r²SCAN+U predicts that NaTi2VO6 (space group C2/m) has a largest site-resolved magnetic moment of 1.43 μB, a μ0M of 0.00 T and a min(E_non-FM) − EFM of -18 meV per magnetic atom.